First-principles data

[HSE06] Sm3GaO6 [Cmc21] (remark: 4f levels left out): calculated least direct gap = 5.50 eV, calculated band gap with spin-orbit coupling = 5.34 eV
[r²SCAN] Th3P4-type La3Te4: density = 6.71 g/cm³, energy above competing phases = 15 meV/atom, cohesive energy = 4.84 eV/atom, states at Fermi level = 0.92 per eV per atom
[r2SCAN, against HSE06's band edges] X2-Y2SiO5 [C2/c], Al on Si's site: defect's acceptor level, above the valence-band top = 1.44 eV, defect's deepest level, from the nearer band edge = 1.44 eV, peak of the defect's emission = 3.83 eV, defect's classical barrier to capture = 2.97 eV
[r²SCAN] Nb4ReAl3 [I4/mcm], (110) surface: work function = 4.19 eV
[the study of adsorption in HSE06+D4 (starting from r2SCAN's structures)] tetragonal BaRu2B2 (001) [I4/mmm, tetragonal]: adsorption energy of H by HSE06+D4 = -0.14 eV
[r2SCAN+U] ilmenite-type ZnMnO3: bulk modulus = 192 GPa
[r²SCAN] tetragonal MgZnGe [P4/nmm, tetragonal]: density = 5.01 g/cm³, energy above competing phases = 61 meV/atom, cohesive energy = 2.47 eV/atom, states at Fermi level = 0.22 per eV per atom
[r²SCAN] weberite-type La3TaO7, interstitial N atom (N(i)): binding energy of one added N atom = -3.35 eV, volume that one added N atom takes up = 11.7 Å³, change of the cell's net moment with one N atom added = 1 μB
[r2SCAN+rVV10] hexagonal Y2CSe [P6_3/mmc, hexagonal]: formation energy = -1.42 eV per atom
[HSE06] orthorhombic KAg3Ta12O32 [P222, orthorhombic]: formation energy = -2.64 eV per atom
[the study of doping limits (r2SCAN+rVV10, against HSE06's band edges)] 3R-ZrCl2 [R3m]: n-type doping limit below the conduction-band bottom = -0.558 eV, p-type doping limit above the valence-band top = -1.09 eV
[HSE06] tetragonal Ba2ZnN2 [I4/mmm, tetragonal]: calculated least direct gap = 1.39 eV, density = 5.43 g/cm³, energy above competing phases = -14 meV/atom
[HSE06] monoclinic SrTiGeO5 [P2_1/c, monoclinic]: calculated band gap = 4.55 eV
[r2SCAN+rVV10] orthorhombic Hf2ZrIrN [Cmcm, orthorhombic]: elongation of the equilibrium shape = 1.05, flatness of the equilibrium shape = 1.04, share of the equilibrium shape on its main form of face = 27 %, mean surface energy of the equilibrium shape = 2.43 J/m², formation energy of a 5 nm particle = -1.011 eV per atom, sphericity of the equilibrium shape = 0.96
[r²SCAN] hexagonal Pb6SiO8 [P6_3mc, hexagonal]: density = 7.73 g/cm³, energy above competing phases = 15 meV/atom, cohesive energy = 4.56 eV/atom
[r²SCAN] tetragonal Zr4CuGe (201) [P4/mcc, tetragonal]: work function = 3.54 eV
[r2SCAN+rVV10] Bi2Sn2Se5 [P-3m1]: magnetic moment = 0.00 μB per atom
[r²SCAN] hexagonal GdNi4B (10-10) [P6/mmm, hexagonal]: surface energy = 2.10 J/m²
[PBEsol] FeB-type YPt [Pnma]: bulk modulus = 114 GPa
[r²SCAN] Ti4MnRu3 [P4/mmm]: volume = 14.4 Å³ per atom
[r2SCAN+rVV10] orthorhombic Ga2AlN3 (010) [Imm2, orthorhombic]: semilocal electron affinity = 3.31 eV, semilocal ionisation energy = 6.27 eV
[r²SCAN] tetragonal LaMg6Sn2 (112) [P4/mmm, tetragonal] (remark: on (112), next to La, Mg and Sn): barrier to splitting adsorbed H2 in r2SCAN = 0.52 eV, barrier to splitting gaseous H2 in r2SCAN = 0.345 eV, energy of H2's fragments side by side in r2SCAN = -0.16 eV, transition-state energy for splitting H2 in r2SCAN = 0.35 eV
[r²SCAN] tetragonal Cu8Pt(BC4N4)7(CN)4 [P-42m, tetragonal]: bulk modulus = 56 GPa
[r²SCAN] hexagonal PrNiSb [P6_3/mmc, hexagonal]: formation energy = -0.92 eV per atom